Calculated properties

When the (001) surface plane of W6Mo in I4/mmm (film 11.0 angstroms in thickness) is calculated with MS-PBEl, the work function is 4.03 eV. When the (001) surface plane of Rh6Zn5B in Immm (film 6.1 angstroms in thickness) is calculated with DFT (PBEsol), the work function is 4.83 eV.